amorphous In-Ga-Zn-O (In:Ga:Zn = 5:1:6), Zn atom (bonded to 4 O; to 5 O without the defect; 3.99 Å from the defect) at interstitial H (charge -1; as H on metal; nearest metals Zn at 1.9 Å, In at 2.0 Å, In at 2.2 Å, Zn at 3.2 Å and Ga at 3.3 Å) by DFT-r2SCAN (remark: such values missed their lab check; a learned potential made the glass; usually not the lowest form at this charge) => ⁶⁷Zn quadrupolar coupling constant C_Q -22.7 MHz, EFG tensor asymmetry 0.50